## β-Ga2O3 [C2/m], Zr on Ga's site next to a vacancy of Ga, on the Ga site with 4 O neighbours at a mean 1.84 Å and the Ga site with 6 O neighbours at a mean 2.00 Å, net spin 1 μB at charge -1 and 0 μB at charge -2, in a metastable form at charge -1 and -2
DD-r²SCAN results
remark: one charge is never the lowest (negative U); the host also self-traps holes; such values missed their lab check
emission width at 0 K (hole capture at charge -2): 0.59 eV

## amorphous In-Ga-Zn oxide (In:Ga:Zn = 1:2:1), Zn atom (with a share of the trapped electrons; neighbours O at 1.93, 2.00 and 2.05 Å; nearest metal Zn at 2.53 Å; 3.89 Å from the defect) at interstitial H (charge -1; as a hydroxyl; nearest metals Ga at 2.5 Å, In at 2.7 Å, In at 3.0 Å, Ga at 3.1 Å and Zn at 3.1 Å)
LAK ΔSCF on r²SCAN geometries results
remark: not checked against measurements; a learned potential made the glass; it may ionize in a larger cell; metals trap two of the electrons, and in HSE06 such forms are almost never as stable as charge +1; without the cell's charged background, about 0.2 eV higher per unit of positive charge
core-level Zn 2p binding-energy shift (relative to its element's mean in the defect-free film): -0.68 eV

## hydroxylated (-111) surface of monoclinic HfO2 (2.3 terminal OH/nm², 2.3 bridging OH/nm², 2.3 H2O/nm²), N atom (in C6H18N3Sn; bonded to 2 C and Sn) of the adsorbed product of the step O-H* + Sn(NMe2)4 → O-Sn(NMe2)3* + HNMe2, coverage 0.76 × 10¹⁴ cm⁻²
PBEsol ΔSCF on r²SCAN+rVV10 geometries results
remark: its lab check passed, but had no case like this; the product may have lower forms
core-level N 1s binding energy (from the vacuum level of the adsorbate-free surface, calibrated to one measured line): 402.52 eV

## In-Ga-Zn oxide (amorphous, 5:1:3 metal atomic ratio), Zn atom (bonded to 4 O; 3.04 Å from the defect) at interstitial H (charge -1; as H on metal; nearest metals In at 2.0 Å, In at 2.0 Å, Zn at 2.6 Å, Zn at 3.0 Å and Ga at 3.2 Å)
r²SCAN results
remark: such values missed their lab check; a learned potential made the glass; usually not the lowest form at this charge
quadrupole coupling C_Q of ⁶⁷Zn: -16.1 MHz
field-gradient asymmetry η: 0.74

## Zn5 cluster on Ag(111), lowest-energy 2D structure, lying flat
r²SCAN+rVV10 results
shortest Zn-Zn distance within the cluster: 2.59 Å
shortest distance to a surface Ag atom: 2.59 Å
net Bader charge on the cluster: 0.57 e
net Hirshfeld spin moment on the cluster: 0.0 μB
adhesion energy against the free cluster frozen in this shape (positive if bound): 5.82 eV

## hydrolysis of the Ge-Ge bond in Ge(GeH3)(OH)F-GeH3 (a cluster model of germanium) in aqueous solution, +3 explicit H2O, pure H2O, associative
PBE0-D3(BJ)/SMD//B3LYP-D4 results
remark: this method missed its lab check; ωB97M-V's barriers for Ge and SiGe are far above those from measured etch rates
Gibbs energy barrier at 25 °C (largest rise from the reactants or any minimum reached first): 133.1 kJ/mol
log10 of the Eyring rate per bond in s⁻¹ (25 °C, in pure water): -10.5

## amorphous In-Ga oxide (In:Ga = 1:1), O atom (bonded to 3 In; 3.34 Å from the defect) at interstitial H (charge -1; as H on metal; nearest metals Ga at 1.5 Å, In at 2.3 Å, Ga at 3.2 Å, In at 3.3 Å and Ga at 3.3 Å)
r²SCAN results
remark: not checked against measurements; a learned potential made the glass; usually not the lowest form at this charge; without the cell's charged background, about 0.2 eV higher per unit of positive charge; with the core hole its sign may differ
initial-state O 1s binding-energy shift (relative to its element's mean in the defect-free film): -0.49 eV
initial-state O 1s binding-energy shift (relative to the same atom without the defect): 0.04 eV

## GaN, Fe atom occupying a Ga lattice site next to a Ca atom occupying a Ga lattice site, charge 0, spin 2, about Cs symmetry, nucleus: Fe with 4 N at 1.82 to 1.95 Å, part of the defect and with the most spin
HSE results
net spin on the atom (in its Voronoi cell): 3.691 electrons
net s spin on the atom (in its PAW sphere): 0.019 electrons
net p spin on the atom (in its PAW sphere): 0.077 electrons
net d spin on the atom (in its PAW sphere): 3.517 electrons